First-principles data

oxidation by aqueous HO$_{2}$⁻ of the Si-Si bond at a (100)-like SiF$_{2}$-Si edge site of the H-terminated Si10 cage model of silicon, 1 M etchant, +3 explicit H2O, multi-step oxidation / r²SCAN-D4/SMD//B3LYP-D4 (remark: this method missed its lab check; rough, as its top isn't a saddle) / Gibbs energy barrier at 25 °C (largest rise from the reactants or any minimum reached first) 26.1 kJ/mol / log10 of the Eyring rate per bond in s⁻¹ (25 °C, 1 mol/L of etchant) 8.2
OH⁻-mediated Si–N bond breaking in the Si(NH$_{2}$)F$_{2}$-NHSiH$_{3}$ cluster model of silicon nitride in water, associative attack at 1 molar etchant, with 3 more water molecules included explicitly / LC-ωPBE-D3(BJ)/SMD//B3LYP-D4 (remark: this method missed its lab check; ωB97M-V's Si-N barriers are far below those from measured etch rates) / Gibbs energy barrier at 25 °C (largest rise from the reactants or any minimum reached first) 52.7 kJ/mol / log10 of the Eyring rate per bond in s⁻¹ (25 °C, 1 mol/L of etchant) 3.6
aqueous cleavage of the Si-Si bond of Si(OSiH3)3-SiH3 (a cluster model of silicon under its native oxide) by F⁻, associative attack at 1 molar etchant, with 3 more water molecules included explicitly / PBE0-D3(BJ)/SMD//B3LYP-D4 (remark: this method missed its lab check) / Gibbs energy barrier at 25 °C (largest rise from the reactants or any minimum reached first) 74.7 kJ/mol / log10 of the Eyring rate per bond in s⁻¹ (25 °C, 1 mol/L of etchant) -0.3
Si-N cleavage in SiH$_{3}$-NHSiH$_{3}$ (cluster model of H-rich nitride or polysilazane, etchant: OH⁻, solvent: water), associative attack at 1 molar etchant, with 3 more water molecules included explicitly / ωB97M-V/SMD//B3LYP-D4 (remark: this method missed its lab check; ωB97M-V's Si-N barriers are far below those from measured etch rates) / Gibbs energy barrier at 25 °C (largest rise from the reactants or any minimum reached first) 42.8 kJ/mol / log10 of the Eyring rate per bond in s⁻¹ (25 °C, 1 mol/L of etchant) 5.3 / log10 of the second-order Eyring rate constant per bond in L mol⁻¹ s⁻¹ (25 °C, dilute limit) 5.3
the aqueous cleavage of the Si-O bond of Si(CH3)(OH)2-OSiH3 (a cluster model of a low-k organosilicate) by water (helped by HF), 3 further explicit waters, etchant at 1 mol/L, direct path with no adduct / ωB97M-V/C-PCM//B3LYP-D4 (remark: this method missed its lab check) / Gibbs energy barrier at 25 °C (largest rise from the reactants or any minimum reached first) 103.5 kJ/mol / log10 of the Eyring rate per bond in s⁻¹ (25 °C, 1 mol/L of etchant) -5.3
the aqueous cleavage of the Si-Si bond of SiH(OH)-SiH2 in the ring SiH(OH)(SiH2)4 (a cluster model of amorphous silicon) by HF, 3 further explicit waters, etchant at 1 mol/L, associative path / ωB97M-V/C-PCM//B3LYP-D4 (remark: this method missed its lab check) / Gibbs energy barrier at 25 °C (largest rise from the reactants or any minimum reached first) 78.4 kJ/mol / log10 of the Eyring rate per bond in s⁻¹ (25 °C, 1 mol/L of etchant) -0.9
hydrolytic Si–O cleavage facilitated by aqueous H$_{2}$PO$_{4}$⁻ in a Si(OSiH$_{3}$)$_{2}$(OH)-OSiH$_{3}$ cluster representing SiO$_{2}$, 3 additional explicit waters, etchant concentration 1 mol/L, associative mechanism, alternative to the lowest-energy path located / LC-ωPBE-D3(BJ)/SMD//B3LYP-D4 (remark: this method missed its lab check) / Gibbs energy barrier at 25 °C (largest rise from the reactants or any minimum reached first) 61.8 kJ/mol
Ga–N bond cleavage in Ga(OH)$_{2}$(H$_{2}$O)-NH$_{2}$ (a cluster model of GaN) by HBr in aqueous solution, 3 more waters included explicitly, 1 mol dm⁻³ etchant with its components already associated, metal first takes up the new ligand / ωB97M-V/C-PCM//B3LYP-D4 (remark: this method missed its lab check; the metal has fewer neighbors than in many solids, so may react far more easily than its film; the metal may hold too few waters; ωB97M-V's barriers on metals are below measured ones) / Gibbs energy barrier at 25 °C (largest rise from the reactants or any minimum reached first) 34.3 kJ/mol / log10 of the Eyring rate per bond in s⁻¹ (25 °C, 1 mol/L of preassociated etchant) 6.8
aqueous cleavage of the Sn-O bond of Sn(OH)3-OGa(OH)2(H2O) (a cluster model of an oxide of In, Ga, Zn or Sn, such as IGZO or ITO) by oxalic acid, 3 additional explicit waters, etchant concentration 1 mol/L, via initial coordination of the entering group to the metal / ωB97M-V/C-PCM//B3LYP-D4 (remark: this method missed its lab check; the metal has fewer neighbors than in many solids, so may react far more easily than its film; the metal may hold too few waters; ωB97M-V's barriers on metals are below measured ones; forms with a further bridge, which can be much lower, were left out) / Gibbs energy barrier at 25 °C (largest rise from the reactants or any minimum reached first) 63.3 kJ/mol / log10 of the Eyring rate per bond in s⁻¹ (25 °C, 1 mol/L of etchant) 1.7
F⁻-induced Y–O bond scission in the Y$_{2}$O$_{3}$ model cluster Y(OH)F(H$_{2}$O)-OY(OH)$_{2}$(H$_{2}$O) in water, 3 additional explicit waters, etchant concentration 1 mol/L, via initial coordination of the entering group to the metal / LC-ωPBE-D3(BJ)/SMD//B3LYP-D4 (remark: this method missed its lab check; the metal has fewer neighbors than in many solids, so may react far more easily than its film; the metal may hold too few waters; ωB97M-V's barriers on metals are below measured ones; forms with a further bridge, which can be much lower, were left out) / Gibbs energy barrier at 25 °C (largest rise from the reactants or any minimum reached first) 40.8 kJ/mol / log10 of the Eyring rate per bond in s⁻¹ (25 °C, 1 mol/L of etchant) 5.6
HF attack on SiF$_{3}$-CH$_{2}$SiH$_{3}$ (a cluster representing SiC or SiCO) in water leading to Si–C cleavage, associative attack at 1 molar etchant, with 3 more water molecules included explicitly / DLPNO-CCSD(T)/CBS//B3LYP-D4 plus ωB97M-V/SMD solvation (remark: this method missed its lab check) / Gibbs energy barrier at 25 °C (largest rise from the reactants or any minimum reached first) 152.5 kJ/mol / log10 of the Eyring rate per bond in s⁻¹ (25 °C, 1 mol/L of etchant) -13.9
cleavage of the Si–N bond of the silicon nitride cluster model SiF$_{3}$-NH$_{2}$ by HF in aqueous solution, associative attack at 1 molar etchant, with 3 more water molecules included explicitly / LC-ωPBE-D3(BJ)/SMD//B3LYP-D4 (remark: this method missed its lab check; ωB97M-V's Si-N barriers are far below those from measured etch rates) / Gibbs energy barrier at 25 °C (largest rise from the reactants or any minimum reached first) 76.9 kJ/mol / log10 of the Eyring rate per bond in s⁻¹ (25 °C, 1 mol/L of etchant) -0.7
the aqueous cleavage of the Si-H bond of SiH(SiH3)2-H (a cluster model of silicon) by water, 3 further explicit waters, in pure water, associative path / r²SCAN-D4/SMD//B3LYP-D4 (remark: this method missed its lab check) / Gibbs energy barrier at 25 °C (largest rise from the reactants or any minimum reached first) 110.8 kJ/mol / log10 of the Eyring rate per bond in s⁻¹ (25 °C, in pure water) -6.6
the aqueous cleavage of the Si-O bond of SiF-O at a corner of the cage Si4O6, whose other corners bear H (a cluster model of SiO2) by F⁻, 3 further explicit waters, etchant at 1 mol/L, an alternative to the lowest path found, associative path / ωB97M-V/C-PCM//B3LYP-D4 (remark: this method missed its lab check) / Gibbs energy barrier at 25 °C (largest rise from the reactants or any minimum reached first) 46.3 kJ/mol
water attack facilitated by H$_{2}$SO$_{4}$(aq) on the SiN_x model cluster Si(OH)$_{3}$-N(SiH$_{3}$)$_{2}$ with rupture of the Si–N bond, 1 M pre-complexed etchant, +3 explicit H2O, associative route, alternative to the lowest route found / ωB97M-V/C-PCM//B3LYP-D4 (remark: this method missed its lab check; ωB97M-V's Si-N barriers are far below those from measured etch rates) / Gibbs energy barrier at 25 °C (largest rise from the reactants or any minimum reached first) 41.3 kJ/mol
breaking of the Si-N bond of the SiN_x model cluster Si(NH2)3-NHSi(OH)3 by the HF/H3O⁺ pair in water, 1 M pre-complexed etchant, +3 explicit H2O, associative route, alternative to the lowest route found / LC-ωPBE-D3(BJ)/SMD//B3LYP-D4 (remark: this method missed its lab check; ωB97M-V's Si-N barriers are far below those from measured etch rates) / Gibbs energy barrier at 25 °C (largest rise from the reactants or any minimum reached first) 85.7 kJ/mol
aqueous cleavage of the Ge-Si bond of Ge(OSiH3)3-SiH3 (a cluster model of SiGe under its native oxide) by F⁻, 3 additional explicit waters, etchant concentration 1 mol/L, associative mechanism, alternative to the lowest-energy path located / ωB97M-V/SMD//B3LYP-D4 (remark: this method missed its lab check; rough, as a constrained structure stands in for a saddle; ωB97M-V's barriers for Ge and SiGe are far above those from measured etch rates) / Gibbs energy barrier at 25 °C (largest rise from the reactants or any minimum reached first) 163.1 kJ/mol
the aqueous cleavage of the Si-O bond of SiH(OSiH3)2-OSiH3 (a cluster model of hydrogen silsesquioxane) by H3PO4, 3 further explicit waters, etchant at 1 mol/L, associative path / LC-ωPBE-D3(BJ)/SMD//B3LYP-D4 (remark: this method missed its lab check) / Gibbs energy barrier at 25 °C (largest rise from the reactants or any minimum reached first) 77.6 kJ/mol / log10 of the Eyring rate per bond in s⁻¹ (25 °C, 1 mol/L of etchant) -0.8
the aqueous cleavage of the Si-O bond of Si(OH)3-OSi(OH)3 (a cluster model of SiO2) by HF2⁻, 1 further explicit water, etchant at 1 mol/L, associative path / PBE0-D3(BJ)/SMD//B3LYP-D4 (remark: this method missed its lab check; with so few waters the separated reactants lie too high, so the etchant seems too reactive) / Gibbs energy barrier at 25 °C (largest rise from the reactants or any minimum reached first) 44.6 kJ/mol / log10 of the Eyring rate per bond in s⁻¹ (25 °C, 1 mol/L of etchant) 5.0
H$_{3}$PO$_{4}$ attack on cyclic SiF$_{2}$O(SiH$_{2}$O)$_{2}$ (a molecular model of strained SiO$_{2}$) in aqueous solution with cleavage of the Si–O bond at SiF$_{2}$-O, associative attack at 1 molar etchant, with 3 more water molecules included explicitly / LC-ωPBE-D3(BJ)/SMD//B3LYP-D4 (remark: this method missed its lab check) / Gibbs energy barrier at 25 °C (largest rise from the reactants or any minimum reached first) 46.5 kJ/mol / log10 of the Eyring rate per bond in s⁻¹ (25 °C, 1 mol/L of etchant) 4.7
splitting of Ge(OH)$_{3}$-OSi(OH)$_{3}$ (model cluster for the oxide of SiGe) at its Ge–O bond with OH⁻ as the etchant in aqueous medium, associative attack at 1 molar etchant, with 3 more water molecules included explicitly / r²SCAN-D4/SMD//B3LYP-D4 (remark: this method missed its lab check) / Gibbs energy barrier at 25 °C (largest rise from the reactants or any minimum reached first) 27.8 kJ/mol / log10 of the Eyring rate per bond in s⁻¹ (25 °C, 1 mol/L of etchant) 7.9
Si–H cleavage of Si(OH)$_{2}$F-H by F⁻ (in water), associative attack at 1 molar etchant, with 3 more water molecules included explicitly / ωB97M-V/SMD//B3LYP-D4 (remark: this method missed its lab check) / Gibbs energy barrier at 25 °C (largest rise from the reactants or any minimum reached first) 75.7 kJ/mol / log10 of the Eyring rate per bond in s⁻¹ (25 °C, 1 mol/L of etchant) -0.5 / log10 of the second-order Eyring rate constant per bond in L mol⁻¹ s⁻¹ (25 °C, dilute limit) -0.4
H$_{3}$O⁺-mediated Ta–O bond hydrolysis in TaO(OH)$_{2}$–OTaO(OH)$_{2}$ (Ta$_{2}$O$_{5}$ cluster model) in aqueous solution, 1 M etchant, +6 explicit H2O, hydrolytic cleavage / ωB97M-V/SMD//B3LYP-D4 (remark: this method missed its lab check; the metal has fewer neighbors than in many solids, so may react far more easily than its film; the metal may hold too few waters; ωB97M-V's barriers on metals are below measured ones; forms with a further bridge, which can be much lower, were left out) / Gibbs energy barrier at 25 °C (largest rise from the reactants or any minimum reached first) 104.3 kJ/mol / log10 of the Eyring rate per bond in s⁻¹ (25 °C, 1 mol/L of etchant) -5.5
the aqueous cleavage of the Si-N bond of Si(NHSiH3)(OH)2-NHSiH3 (a cluster model of silicon nitride) by water, 3 further explicit waters, in pure water, an alternative to the lowest path found, associative path / r²SCAN-D4/SMD//B3LYP-D4 (remark: this method missed its lab check; ωB97M-V's Si-N barriers are far below those from measured etch rates) / Gibbs energy barrier at 25 °C (largest rise from the reactants or any minimum reached first) 85.8 kJ/mol
aqueous-phase Ge–Ge cleavage reaction of GeH$_{2}$(GeH$_{3}$)-GeH$_{3}$ (a cluster model for Ge) with HCl, 3 additional explicit water molecules, 1 M preassociated etchant, direct pathway without adduct formation / ωB97M-V/C-PCM//B3LYP-D4 (remark: this method missed its lab check; ωB97M-V's barriers for Ge and SiGe are far above those from measured etch rates) / Gibbs energy barrier at 25 °C (largest rise from the reactants or any minimum reached first) 152.2 kJ/mol / log10 of the Eyring rate per bond in s⁻¹ (25 °C, 1 mol/L of preassociated etchant) -13.9
the aqueous cleavage of the Si-Si bond of SiF-Si across the dimer of a nine-atom cage cut from Si(100) and capped with H (a cluster model of silicon) by OH⁻, 3 further explicit waters, etchant at 1 mol/L, associative path / LC-ωPBE-D3(BJ)/SMD//B3LYP-D4 (remark: this method missed its lab check) / Gibbs energy barrier at 25 °C (largest rise from the reactants or any minimum reached first) 42.5 kJ/mol / log10 of the Eyring rate per bond in s⁻¹ (25 °C, 1 mol/L of etchant) 5.3
H$_{3}$PO$_{4}$-promoted hydrolytic cleavage of the Si(OH)$_{2}$-NH bond (Si–N) in cyclic Si(OH)$_{2}$NH(SiH$_{2}$NH)$_{3}$ (a cluster model for silicon nitride) in water, 3 additional explicit waters, etchant concentration 1 mol/L, associative mechanism, alternative to the lowest-energy path located / LC-ωPBE-D3(BJ)/SMD//B3LYP-D4 (remark: this method missed its lab check; ωB97M-V's Si-N barriers are far below those from measured etch rates) / Gibbs energy barrier at 25 °C (largest rise from the reactants or any minimum reached first) 49.2 kJ/mol
aqueous cleavage of the Si-O bond of Si(OH)3-OC2H5 (a cluster model of deposited SiO2) by HF2⁻, 3 additional explicit waters, etchant concentration 1 mol/L, associative mechanism, alternative to the lowest-energy path located / r²SCAN-D4/SMD//B3LYP-D4 (remark: this method missed its lab check) / Gibbs energy barrier at 25 °C (largest rise from the reactants or any minimum reached first) 45.2 kJ/mol
the aqueous cleavage of the Si-N bond of SiF3-N(SiH3)2 (a cluster model of silicon nitride) by HF with H3PO4, 3 further explicit waters, etchant at 1 mol/L, its parts already together, an alternative to the lowest path found, associative path / ωB97M-V/C-PCM//B3LYP-D4 (remark: this method missed its lab check; ωB97M-V's Si-N barriers are far below those from measured etch rates) / Gibbs energy barrier at 25 °C (largest rise from the reactants or any minimum reached first) 61.5 kJ/mol
cleavage of the Sn–O bond by aqueous OH⁻ in the Sn(OH)$_{3}$-OSn(OH)$_{3}$ cluster model of SnO$_{2}$, no further explicit waters, etchant at 1 mol/L, hydrolysis / ωB97M-V/C-PCM//B3LYP-D4 (remark: this method missed its lab check; the metal has fewer neighbors than in many solids, so may react far more easily than its film; the metal may hold too few waters; with so few waters the separated reactants lie too high, so the etchant seems too reactive; ωB97M-V's barriers on metals are below measured ones; forms with a further bridge, which can be much lower, were left out) / Gibbs energy barrier at 25 °C (largest rise from the reactants or any minimum reached first) 112.0 kJ/mol / log10 of the Eyring rate per bond in s⁻¹ (25 °C, 1 mol/L of etchant) -6.8
cleavage of the Si–O bond by aqueous OH⁻ in the Si(OH)$_{3}$-OSi(OH)$_{3}$ cluster model of SiO$_{2}$, associative attack at 1 molar etchant, with 3 more water molecules included explicitly / ωB97M-V/C-PCM//B3LYP-D4 (remark: this method missed its lab check) / Gibbs energy barrier at 25 °C (largest rise from the reactants or any minimum reached first) 46.2 kJ/mol / log10 of the Eyring rate per bond in s⁻¹ (25 °C, 1 mol/L of etchant) 4.7
aqueous cleavage of the Si-Si bond of SiH2(OH)-SiH2PH2 (a cluster model of phosphorus-doped silicon) by F⁻, associative attack at 1 molar etchant, with 3 more water molecules included explicitly / DLPNO-CCSD(T)/CBS//B3LYP-D4 plus ωB97M-V/SMD solvation (remark: this method missed its lab check) / Gibbs energy barrier at 25 °C (largest rise from the reactants or any minimum reached first) 57.4 kJ/mol / log10 of the Eyring rate per bond in s⁻¹ (25 °C, 1 mol/L of etchant) 2.7